Computed values

| formula | symmetry | system | lab value | theory | result |
|---|---|---|---|---|---|
| ordered Mg0.25Cd0.5Hg0.25O | R3m | - | - | CHGNet 0.3.0 (machine-learned potential) | compression modulus 91 GPa |
| TaInS2 | P-6m2 | - | - | PBE | mean atomic volume 22 Å³ per atom |
| BiSbGa2Te6 | Pm | -2.25% uniaxial strain along [010] | - | PBE+D3(BJ) | density of states within about 0.2 eV of the Fermi energy 0.366 states/eV per atom; strain energy Es 2.648 meV atom⁻¹; tension-positive uniaxial stress -1.316 GPa |
| InAs | F-43m | at 3 GPa | InAs (zincblende, F-43m) at ambient pressure: band gap 0.35 eV (298 K, direct) | HSE06 | calculated band gap 0.8 eV |
| Ag2GeO2 | C2/c | - | - | PBEsol | shortest O–neighbor distance in the first coordination shell 1.921 Å; maximum first-shell O–neighbour separation r_max 2.202 Å |
| ordered PbSe0.4Te0.6 | R3m | - | - | PBE | mean atomic volume 44 Å³ per atom |
| CeRhIn5 | P4/mmm | -3.6% biaxial strain parallel to (001), zero out-of-plane strain | unstrained CeRhIn5 (tetragonal, P4/mmm): ordered moment 0.8 μB (for Ce) | PBE | density of states within about 0.2 eV of the Fermi energy 0.911 states/eV per atom; spin polarisation near the Fermi level 41.75 %; largest on-site spin moment 0.605 μ_B; strain energy Es 35.68 meV atom⁻¹; direction-averaged in-plane stress σip (positive for tension) -7.062 GPa |
| TlInTe5 | I-4 | I-4 site ordering, fraction of unlike pairs = 33% | - | PBEsol | mean atomic volume 33 Å³ per atom |